When Re at the Ga position (ReGa) in wurtzite gallium(III) nitride (P6$_3$mc) (charge +1, spin 1/2, about Cs symmetry, nucleus: Ga with 4 N at 1.94 to 1.97 Å, 3.34 Å from the atom with the most spin) is calculated with DFT-HSE06 (remark: the isotropic part lacks core polarization), the gallium-69 contact hyperfine constant is -7.69 MHz and the anisotropic part (A∥ − a$_{iso}$)/2 of the ⁶⁹Ga hyperfine interaction is -0.43 MHz. We ran r²SCAN on HSE06 geometries on Ta at the Ga position (TaGa) in monoclinic gallium(III) oxide (charge +1, spin 1/2, on the Ga site with 6 O at a mean 2.00 Å, about Cs symmetry, nucleus: Ga with 4 O at 1.83 to 1.85 Å, 3.34 Å from the atom with the most spin, mean of 2 alike) (remark: sensitive to the k-mesh; rough, as it's sensitive to the k-mesh; the isotropic part lacks core polarization; in a test radical the isotropic part was over 25% off the all-electron value) and found that its gallium-69 contact hyperfine constant is 41.4 MHz and its anisotropic part (A∥ − a$_{iso}$)/2 of the ⁶⁹Ga hyperfine interaction is 1.85 MHz. When Ru at the Ga position (RuGa) in zincblende gallium(III) phosphide (F$\bar{4}$3m) (charge -1, spin 1, about C3v symmetry, nucleus: Ga with 4 P at 2.37 to 2.38 Å, 3.84 Å from the atom with the most spin, mean of 3 alike) is calculated with DFT-HSE06 (remark: the ground state is unsure; the isotropic part lacks core polarization), the gallium-69 contact hyperfine constant is 59.0 MHz and the anisotropic part (A∥ − a$_{iso}$)/2 of the ⁶⁹Ga hyperfine interaction is 2.16 MHz. We ran PBEsol on HSE06 geometries on a Ga–S defect pair (GaAs–SAs) in cubic gallium(III) arsenide (charge +1, spin 1, about Cs symmetry, nucleus: Ga with 3 As at 2.44 to 2.47 Å and 1 Ga at 2.52 Å, 2.52 Å from the atom with the most spin) (remark: the ground state is unsure; the isotropic part lacks core polarization) and found that its gallium-69 contact hyperfine constant is 108 MHz and its anisotropic part (A∥ − a$_{iso}$)/2 of the ⁶⁹Ga hyperfine interaction is 18.0 MHz. We ran DFT-HSE06 on a Ga–Li defect pair (GaAl–LiAl) in 2H-aluminum nitride (charge 0, spin 1, about Cs symmetry, nucleus: Ga with 4 N at 1.92 to 1.95 Å, part of the defect, 3.17 Å from the atom with the most spin) (remark: the isotropic part lacks core polarization) and found that its gallium-69 contact hyperfine constant is -47.6 MHz and its anisotropic part (A∥ − a$_{iso}$)/2 of the ⁶⁹Ga hyperfine interaction is -0.73 MHz. When a Ga–Mn defect pair (Ga$_{Si}$–Mn$_{i}$) in diamond cubic silicon (charge +1, spin 5/2, about C3v symmetry, nucleus: Ga with 4 Si at 2.33 to 2.49 Å and 1 Mn at 2.47 Å, part of the defect, 2.47 Å from the atom with the most spin) is calculated with DFT-HSE06 (remark: the isotropic part lacks core polarization), the gallium-69 contact hyperfine constant is -16.1 MHz and the anisotropic part (A∥ − a$_{iso}$)/2 of the ⁶⁹Ga hyperfine interaction is -2.93 MHz. We ran DFT-HSE06 on a Ga–Ti defect pair (GaMg–TiMg) in rocksalt magnesia (charge -1, spin 1, about C2v symmetry, nucleus: Ga with 6 O at 2.18 to 2.43 Å, part of the defect, 2.74 Å from the atom with the most spin) (remark: the isotropic part lacks core polarization) and found that its gallium-69 contact hyperfine constant is -354 MHz and its anisotropic part (A∥ − a$_{iso}$)/2 of the ⁶⁹Ga hyperfine interaction is 2.49 MHz. When a Ga–Ga defect pair (GaSi–GaSi) in low quartz (silicon dioxide) (charge -1, spin 1/2, about C1 symmetry, nucleus: Ga with 4 O at 1.77 to 1.92 Å, part of the defect, 1.92 Å from the atom with the most spin) is calculated with DD-PBE0 on HSE06 geometries (remark: the isotropic part lacks core polarization), the gallium-69 contact hyperfine constant is -66.6 MHz and the anisotropic part (A∥ − a$_{iso}$)/2 of the ⁶⁹Ga hyperfine interaction is -1.63 MHz. We ran DFT-HSE06 on Ga on Hf's site next to Ta on Hf's site in HfZrO4 (Pc) (polar orthorhombic phase, Hf and Zr in alternate (001) planes, charge -1, spin 1/2, about C1 symmetry, nucleus: Ga with 6 O at 1.94 to 2.24 Å, part of the defect, 3.69 Å from the atom with the most spin) (remark: the isotropic part lacks core polarization) and found that its gallium-69 contact hyperfine constant is 3.48 MHz and its anisotropic part (A∥ − a$_{iso}$)/2 of the ⁶⁹Ga hyperfine interaction is 0.36 MHz. When a Ga–N defect pair (GaAl–NO) in α-aluminum oxide (R$\bar{3}$c) (charge 0, spin 1/2, about C1 symmetry, nucleus: Ga with 1 N at 1.89 Å and 5 O at 1.90 to 2.09 Å, part of the defect, 1.89 Å from the atom with the most spin) is calculated with DD-PBE0 on HSE06 geometries (remark: the isotropic part lacks core polarization), the gallium-69 contact hyperfine constant is -88.3 MHz and the anisotropic part (A∥ − a$_{iso}$)/2 of the ⁶⁹Ga hyperfine interaction is 4.24 MHz.